* Ca$_{2}$PtAu [P2$_{1}$/m], (010) slab, 8.8-Å-thick slab: r2SCAN+SOC (remark: doubtful) density of electronic states g(E) within roughly 0.2 eV on either side of the Fermi level 0.427 states/eV per atom
* Fe2NiTe2 [Ibam], sheet, 1 layer: PBEsol+DMFT largest lasting magnetic moment of any d shell in the paramagnetic regime 2.408 μ_B, largest instantaneous d-shell magnetic moment 2.667 μ_B
* ordered Cd$_{0.4}$Hg$_{0.4}$Zn$_{0.2}$Se [I$\bar{4}$m2], (100) slab, 8.5-Å-thick slab: PBEsol EA 4.56 eV
* ScHfZr$_{2}$ [Pnma], (001) slab, 6.4-Å-thick slab: r2SCAN average distance from each atom to its closest neighbor 3.064 angstrom, z$_{max}$ − z$_{min}$ of the slab's atomic positions 4.694 angstrom, shortest interatomic distance 3.047 angstrom
* MgLaPtGe$_{2}$ [I$\bar{4}$m2], neutral germanium vacancy, 25-atom cell, chemical potentials of the pure elements: HSE06 (remark: doubtful: it includes the strain energy of another functional's geometry) defect formation enthalpy ΔH$_{f}$ 1.44 eV
* La$_{4}$InTe$_{3}$ [I4/mmm], zinc-on-indium substitution, 1 in every 4 substituted: rev-vdW-DF2 (remark: doubtful: it includes the strain energy of another functional's geometry) substitution energy 0.65 eV
* ScNi$_{2}$Ag [P4/mmm], titanium-on-scandium substitution, 1 in every 8 substituted: SOGGA density of electronic states g(E) within roughly 0.4 eV on either side of the Fermi level 0.593 states/eV per atom
* Ba$_{4}$Bi$_{2}$S [C2/m], (010) slab, 9.6-Å-thick slab: PBEsol VBM depth below vacuum 2.18 eV
* PdNiSn [P21/m], (100) surface, 7.7 Å film: SG4 (remark: doubtful: it includes the strain energy of another functional's geometry) E$_{surf}$ 1.54 J/m2
* ZrIn$_{2}$Al [I4/mmm], silicon-on-aluminum substitution, 1 in every 9 substituted: r2SCAN density of electronic states g(E) within roughly 0.4 eV on either side of the Fermi level 0.279 states/eV per atom
* Ba$_{3}$Cr$_{2}$S$_{6}$ [R$\bar{3}$c], strontium-on-barium substitution, 1 in every 12 substituted: r2SCAN (remark: not the ground state) unit-cell parameter a 11.86 angstrom, unit-cell parameter c 12.88 angstrom, mean distance between the dopant and its 8 nearest neighbours 3.162 angstrom, change in average atomic volume -0.756 %
* MoSi5C6 [P3m1], Ga substituting for Si (site 4 of 5), 1 in 20: MS-PBEl density of electronic states g(E) within roughly 0.4 eV on either side of the Fermi level 0.197 states/eV per atom
* Co$_{2}$Ni$_{2}$InSb [P$\bar{6}$m2]: HSE06 (remark: not the ground state; doubtful: it includes the strain energy of another functional's geometry) ΔH$_{f}$ -0.13 eV per atom
* NaSO$_{4}$ [P$\bar{1}$], (001) slab, 17.3-Å-thick slab: HISS VBM depth below vacuum 9.42 eV
* Hf$_{2}$ZrC$_{2}$N [P$\bar{3}$m1], (11$\bar{2}$0) slab, 6.5-Å-thick slab: PET-MAD-S 1.6 (machine-learned potential) E$_{surf}$ 3.36 J/m2
* Sc$_{4}$CP$_{2}$ [Pbam]: SCAN+rVV10 density of electronic states g(E) within roughly 0.4 eV on either side of the Fermi level 0.611 states/eV per atom